Simulation summary

Calculations on one impact of a neutral 25 eV Ne atom on fluorinated monoclinic HfO<sub>2</sub>(-111) surface with 18.3 F atoms per nm² (normal incidence, aimed 0.1 Å from the highest Hf atom, on a line passing 0.54 Å from an F 1.8 Å above the top and 0.10 Å from an Hf at the top, slab at 0 K, at the moment of greatest force on the projectile) with RPBE on r2SCAN geometries (remark: not checked against measurements; one trajectory, not a mean) yield a potential energy (relative to the slab at rest and the projectile far away) of 10.92 eV.
With PBEsol on r2SCAN geometries, we obtain for one impact of a neutral 50 eV Ar atom on reorganized amorphous Si<sub>3</sub>N<sub>4</sub> network with fluorine and NH present (perpendicular impact, aimed 0.33 Å laterally from a H atom 1.0 Å beneath the top and 0.78 Å from a N atom 1.8 Å beneath the top, 0 K slab, at the instant of greatest force on the projectile) (remark: not checked against measurements; one trajectory, not a mean; a learned potential made the glass) a potential energy (relative to the slab at rest and the projectile far away) of 10.63 eV.